| Crystal | Symmetry | System | Theory | Density of states within about 0.4 eV of the Fermi level [states/eV per atom] |
|---|---|---|---|---|
| PtNi$_{7}$Ge$_{8}$ (platinum nickel germanide) | Cm | Fe$_{\mathrm{Ni}}$ (site 4 of 5), 1/14 substitution | r²SCAN+rVV10 | 0.303 |
| Pt | I4/mmm | Rh substituting for Pt, 1 in 32 | HSE06 | 0.873 |